r2SCAN+rVV10 run on Mg2(O2)Cl2 in No. 164 finished: enthalpy of formation = -1.97 eV/atom
r2SCAN+rVV10 run on BaNb3Te3 in P63/m finished: calculated density = 6.86 g/cc, energy above the lowest-energy combination of other phases = 38 meV/atom, cohesive energy = 5.14 eV/atom, density of states at the Fermi level = 0.65 per eV per atom
r2SCAN meta-GGA run on Pt4Zn5 in No. 139 finished: G-modulus = 24 GPa, E-modulus = 70 GPa
r2SCAN+U run on V7SiO20 in P1, no spin finished: enthalpy of formation = -2.26 eV/atom